Calculated properties

With r²SCAN, we obtain for CsNiHfS3 in No. 63 a DOS(EF) of 0.14 per eV per atom and an unenhanced Sommerfeld coefficient γ of 2.04 mJ/(mol K²). With r2SCAN + spin-orbit coupling, we obtain for Ir2FeGa in No. 139 an orbital moment of Ir for c-axis magnetisation of 0.064 μ_B, an orbital moment of Fe for c-axis magnetisation of 0.065 μ_B, an orbital moment μL of Ir with magnetisation parallel to [110] of 0.075 μ_B and an orbital moment μL of Fe with magnetisation parallel to [110] of 0.078 μ_B. With r²SCAN, we obtain for La5Zn2Bi in No. 140 a Zn quadrupolar asymmetry parameter ηQ of 0.60. With DD-RSH-CAM, we obtain for a F substitutional on O in orthorhombic V2O5 in No. 59 (atomic position 4e: 0.25, 0.1, 0.49) (remark: further charges may be stable) a zero-phonon line (ZPL) for electron capture at q = +1 of 2.67 eV, a lower limit on the Huang–Rhys factor for electron capture by a center of charge +1 of 11.6, a classical barrier for nonradiative electron capture in the +1 charge state of 0.47 eV and a photoluminescence peak energy for radiative recombination of a conduction-band electron with the defect in charge state +1 of 1.49 eV.